{"compound": "KNaS2", "space_group": "No. 194", "system": "P(S)", "method": "r²SCAN+rVV10, against HSE06's band edges", "defect's donor level, below the conduction-band bottom [eV]": 2.06, "dopant acceptor level above the valence-band top [eV]": 1.73, "defect's deepest level, from the nearer band edge [eV]": 0.57}
{"compound": "MgSiO3", "space_group": "Pbcn", "system": "interstitial C", "method": "r²SCAN, against HSE06's band edges", "defect's donor level, below the conduction-band bottom [eV]": 3.48, "defect's deepest level, from the nearer band edge [eV]": 3.15}